When Mg₂RuSn (F4̄3m) is calculated with DFT (r2SCAN), the current spin polarization (I_maj − I_min)/(I_maj + I_min) is 0.00 %, the minimum plasma frequency over all directions is 5.45 eV, the ωp (maximum over directions) is 5.45 eV, the bulk resistivity times mean free path, ρ0λ is 10.0 10⁻¹⁶ Ω m², the best-axis resistivity scaling figure of merit ρ0 × λ is 10.0 10⁻¹⁶ Ω m² and the (ρλ)_max (worst axis) is 10.0 10⁻¹⁶ Ω m².